Simulation summary

Compound & Symmetry & Case & Method & Result \\
\hline
hexagonal Al6MnGe2 & P-62m, No. 189 & - & PBEsol+DMFT & long-time d-shell moment in the paramagnet (maximum over sites) 0.515 μB; largest unscreened (instantaneous) d-shell local moment 1.905 μB; quasiparticle mass enhancement factor m*/mb 1.544 \\
monoclinic Pt3CuAu2La2 & Cm, No. 8 & under biaxial strain of +1.2% in the (001) plane & PET-OMat-S (machine-learned potential) & E_strain 2.182 meV atom⁻¹; average in-plane stress (σxx + σyy)/2 (tensile > 0) 1.368 GPa \\